Compound & Space group & Method & Remark & Alloy formation enthalpy from the P2/m parent compounds Y$_4$CNS$_2$ and Sc$_4$CNS$_2$ [meV atom⁻¹] \\
\hline
C$_2$N$_2$S$_4$Sc$_5$Y$_3$ & Cm, #8 & OFR2 & doubtful: it includes the strain energy of another functional's geometry & 32.84 \\